vdW-DF3-opt2 run on Mg-Rh-Ni compound Mg4RhNi in I422 (remark: doubtful) finished: density of states within about 0.2 eV of the Fermi level = 0.454 states/eV per atom
GGA-PBEsol run on gallium aluminum nitride GaAl2N3 in I-4m2, under uniaxial strain of -3% in the [001] direction (remark: without LO-TO splitting) finished: top optical phonon = 760 cm-1
PET-OMAD-S (machine-learned potential) run on Zr-Rh-Ni-Cu compound ZrRhNiCu in Pmmm, uniaxial ε_[001] = +4.5%, ε⊥ = 0 (remark: without LO-TO splitting) finished: top optical phonon = 208 cm-1
mTASK run on C1 Si3 in R3m finished: density of states within about 0.2 eV of the Fermi level = 0.102 states/eV per atom
r²SCAN run on CsIn2 in Imma finished: energy of formation = -0.21 eV/atom
LDA run on cesium potassium mercury fluoride CsKHgF6 in P3m1 (remark: doubtful: it includes the strain energy of another functional's geometry) finished: energy of formation = -1.96 eV/atom
GGA-PBEsol run on barium yttrium silver telluride BaYAgTe3 in Cmcm finished: energy of formation = -1.27 eV/atom
HSE06 run on calcium magnesium sulfide Ca2MgS3 in Immm finished: computed band gap = 3.62 eV
GGA-PBEsol run on HfSnS4 in I-4 finished: computed band gap = 1.43 eV
rMS-RPBEl run on LaAlSe2 in P21 finished: energy of formation = -1.30 eV/atom
r²SCAN run on titanium vanadium antimonide TiV5Sb2 in P-4m2 finished: density of states within about 0.2 eV of the Fermi level = 0.978 states/eV per atom
r²SCAN run on MoCuNi2 in I-4m2 finished: density of states within about 0.2 eV of the Fermi level = 0.947 states/eV per atom, mean Fermi velocity = 2.292 10⁵ m/s, Drude plasma energy (mean over directions) = 3.729 eV, Drude plasma energy (in the basal plane) = 4.393 eV, Drude plasma energy (along c) = 1.766 eV, resistivity times mean free path, ρλ (mean over directions) = 10.05 10⁻¹⁶ Ω m²
B3PW91 run on stannite-type silver zinc tin sulfide finished: volume = 23.3 Å³/atom
r²SCAN run on Pb2 Se1 Te1 in R-3m (remark: doubtful) finished: mean electronic relative permittivity = 19.72, long-wavelength refractive index (mean over directions) = 4.441
PET-MAD-S 1.6 (machine-learned potential) run on gallium vanadate in I-4, at 6 GPa finished: lowest optical phonon at the zone centre (negative if imaginary) = 158.9 cm⁻¹
HSE06 run on sodium rhodium selenide NaRhSe2 in R-3m finished: computed band gap = 1.64 eV
r²SCAN run on C1 Nb1 Si1 in P4/nmm finished: volume = 11.9 Å³/atom
r²SCAN run on rubidium iridium sulfide RbIrS2 in R3m finished: density = 6.663 g/cm³, mean distance to the nearest neighbour = 2.615 Å, lattice constant a = 3.720 Å, lattice constant c = 21.32 Å, mean distance from the Rb site to its 16 nearest neighbours = 3.607 Å
r²SCAN run on Al2 As1 B2 P3 in P3m1, under +4.5% shear between [0001] and [11-20] (remark: without LO-TO splitting) finished: top optical phonon = 729 cm-1
PET-OMat-S (machine-learned potential) run on Ni-Ta compound NiTa7 in P4/mmm finished: lowest optical phonon at the zone centre (negative if imaginary) = 95.62 cm⁻¹
PET-OMAD-S (machine-learned potential) run on Be1 Cd1 Ge2 P4 in I-4 finished: volume = 19.6 Å³/atom
r²SCAN run on C3 Si2 Ti1 in P3m1, at 5 GPa finished: change in volume = -2.340 %
HSEsol run on tin silicide SnSi9 in R3m finished: volume = 21.1 Å³/atom
MS-PBEl run on Ba1 Cl6 Si1 in Fm-3m finished: energy of formation = -1.47 eV/atom